{"compound": "Pb3SnSe2S2", "space_group": "C2/m", "method": "GGA-PBEsol", "volume [A^3/atom]": 26}
{"compound": "MgZnSSe", "space_group": "Cc", "method": "GGA-PBEsol", "volume [A^3/atom]": 22}